Cs2MoOF5 [#107] by SevenNet-l3i5+D3(BJ) (machine-learned potential) (remark: without LO-TO splitting) -> top optical phonon 939 cm-1
IrZn2Ge [#194] by LDA+SOC -> energy of formation -0.23 eV/atom
HgGeF6 [#148], substitutional Ag on the Hg site, 1-in-4 replacement by HSE -> calculated gap between filled and empty levels 2.272 eV, net spin moment of the cell 1 μB, largest spin moment on one atom 0.744 μB
FePd2Zn [P4/mmm], (110) surface, 5.9 Å film by r²SCAN -> calculated band gap 0.00 eV
SrSnS3 [R-3], (11-20) surface, 13.6 Å film by HSEsol -> calculated smallest direct gap 2.189 eV
NbCl3I [#12], substitutional Se on the Cl site (2-fold site), 1-in-18 replacement by rVV10 -> lattice constant a 12.59 Å, lattice constant b 7.275 Å, lattice constant c 8.096 Å, mean distance from the doped site to its 2 nearest neighbours 2.510 Å, change in volume per atom 0.336 %
(100) LaTeSe2O surface [#129], 4.1 Å thick film by r²SCAN -> density of states within about 0.2 eV of the Fermi level 0.202 states/eV per atom
ScZr4N4 [#87], substitutional O on the N site, 1-in-16 replacement by GGA-PBEsol -> substitution energy -1.43 eV
(001) Tl2RuCl2Br4 surface [#12], 11.7 Å thick film by PET-OMat-S (machine-learned potential) -> surface energy 0.04 J/m2
CdHgZnSe3 [#156] by HSE12s -> calculated widest gap near the Fermi level 0.939 eV, calculated gap between filled and empty levels 0.939 eV
cubic Cu3N, substitutional Ti on the Cu site, 1-in-24 replacement by r²SCAN (remark: doubtful: the moment doesn't fit the electron count, so bands are partly filled on this k-mesh) -> net spin moment of the cell 1.687 μB, largest spin moment on one atom 0.760 μB
Ti2In5 [P4/mbm], Hg substituting for In (site 1 of 2), 1 in 20 by GGA-PBEsol -> density of states within about 0.4 eV of the Fermi level 0.699 states/eV per atom